When Ag3AmSe3 (space group R-3) is calculated with r2SCAN meta-GGA, the centre of gravity of the occupied Se 4p states with respect to the Fermi energy is -2.91 eV.
We ran r2SCAN meta-GGA on Sc7Sn (space group Fm-3m) and found that its number of 3d electrons per scandium atom in filled states is 1.9, its centre of gravity of the occupied Sc 3d states with respect to the Fermi energy is -0.87 eV, its number of 5s electrons per tin atom in filled states is 1.4, its centre of gravity of the occupied Sn 5s states with respect to the Fermi energy is -7.70 eV, its number of 5p electrons per tin atom in filled states is 3.4 and its centre of gravity of the occupied Sn 5p states with respect to the Fermi energy is -2.51 eV.
We ran r2SCAN meta-GGA on TiAl2 (space group I4_1/amd) and found that its Bader volume averaged over Ti sites is 12.4 Å3 and its Bader volume averaged over Al sites is 17.3 Å3.
We ran HSE06 hybrid DFT on RbK2GdF6 (space group C2/m) and found that its calculated direct band gap is 7.85 eV.
We ran HSE06 hybrid DFT on Li2YMnSe4 (space group P2/m) and found that its calculated bandgap energy is 0.00 eV.
We ran r2SCAN+U+rVV10 shifted to the HSE06 gap on PbMgMnBr6 (space group P-31c) and found that its n(0) is 2.04, its high-frequency relative permittivity is 4.17, its optical constant n at 589 nm is 2.12, its double refraction at long wavelengths is 0.001, its birefringence Δn at 589 nm is 0.001 and its Abbe number is 18.
When Cs4NdAc3S8 (space group R-3m) is calculated with r2SCAN+rVV10, the number of 3p electrons per sulfur atom in filled states is 4.9 and the normalized first moment of the occupied S 3p projected density of states about the VBM is -0.85 eV.
When K2UTeO7 (space group P2_1/c) is calculated with r2SCAN meta-GGA, the bulk-to-shear modulus ratio is 2.43, the longitudinal acoustic velocity is 3.90 km/s, the transverse sound velocity is 2.01 km/s, the average elastic wave velocity vm is 2.25 km/s, the Debye temperature TD is 267 K and the minimum lattice thermal conductivity is 0.70 W m⁻¹ K⁻¹.
When Fe5Pt3 (space group Cmmm) is calculated with r2SCAN meta-GGA, the iron 3d density of states at the Fermi energy per eV per iron atom is 0.58 and the platinum 5d density of states at the Fermi energy per eV per platinum atom is 0.22.
When PtAgTlH6 (space group P312) is calculated with r2SCAN meta-GGA, the electron DOS effective mass is 0.55 mₑ, the CB effective density of states at 300 K is 1e+19 cm^-3, the gap to the next-higher conduction band is 3.64 eV, the mh* is 0.65 mₑ, the hole density-of-states effective mass is 2.5 mₑ and the effective density of states at the valence band edge at 300 K is 9.7e+19 cm^-3.
When BaSrAg5Al5 (space group Amm2) is calculated with r2SCAN meta-GGA, the hyperbolic window width is 0.00 eV and the average imaginary part of the interband relative permittivity (800–2500 nm) is 35.
We ran r2SCAN meta-GGA on CaPd4In6 (space group I-42m) and found that its ε1 at 633 nm is 0.98 and its imaginary part of the relative permittivity at 633 nm is 20.
When NiBi2 (space group C2/m) is calculated with r2SCAN meta-GGA, the closest Ni–Ni contact distance is 2.61 Å and the closest Ni–Bi contact distance is 2.72 Å.
We ran r2SCAN meta-GGA on Remeika phase Sm3Co4Sn13 and found that its N(EF) is 0.36 per eV per atom.
We ran r2SCAN meta-GGA on SrAu4Al8Si (space group P4mm) (remark: metallic, and in good metals electrons carry most of the heat) and found that its bulk-to-shear modulus ratio is 2.11, its longitudinal acoustic velocity is 4.89 km/s, its transverse sound velocity is 2.64 km/s, its average elastic wave velocity vm is 2.94 km/s, its Debye temperature TD is 329 K and its minimum lattice thermal conductivity is 0.80 W m⁻¹ K⁻¹.
When Ba3CaPt2O9 (space group P-3m1) is calculated with r2SCAN meta-GGA, the K0 is 134 GPa.